LaAu<sub>2</sub>ZnAl<sub>2</sub> intermetallic (space group P-3m1, No. 164), (11-20) surface plane, slab thickness = 4.4 Å
functional: r²SCAN+SOC
work function φ: 4.17 eV

La6RhCo2 (space group P-31m), (11-20) surface, 7.0 Å film
functional: DFT (PBEsol)
work function φ: 2.55 eV

Sc<sub>4</sub>Ru<sub>2</sub>ZnGa intermetallic (space group R-3m, No. 166), (11-20) surface plane, slab thickness = 4.6 Å
functional: r2SCAN meta-GGA
work function φ: 3.25 eV

Sn<sub>4</sub>SbP<sub>2</sub> (space group R-3m, No. 166), (10-11) surface plane, slab thickness = 10.5 Å
functional: HSE06 hybrid DFT
work function φ: 4.56 eV